DFT results

monoclinic ZrO2 in P21/c, Ti on Zr's site next to interstitial O, charge -1, spin 1/2, about C1 symmetry, nucleus: Zr with 8 O at 2.07 to 2.36 Å, 2.2 Å from the atom with the most spin by HSE06 (remark: this charge is never the stable one; the isotropic part is numerically unsure by about 3 MHz; the isotropic part lacks core polarization) -> A(⁹¹Zr) principal value (smallest in magnitude) 11.1 MHz, ⁹¹Zr hyperfine interaction tensor eigenvalue of second-largest magnitude 12.1 MHz, A(⁹¹Zr) principal value (largest in magnitude) 13.2 MHz
HfZrO4 in Pc, Sr_Hf center, polar orthorhombic phase, Hf and Zr in alternate (001) planes, charge -1, spin 1/2, about C1 symmetry, nucleus: Zr with 7 O at 2.01 to 2.35 Å, 2.1 Å from the atom with the most spin by HSE06 (remark: this charge is never the stable one; the isotropic part is numerically unsure by about 3 MHz; the isotropic part lacks core polarization) -> A(⁹¹Zr) principal value (smallest in magnitude) 13.4 MHz, ⁹¹Zr hyperfine interaction tensor eigenvalue of second-largest magnitude 14.4 MHz, A(⁹¹Zr) principal value (largest in magnitude) 16.6 MHz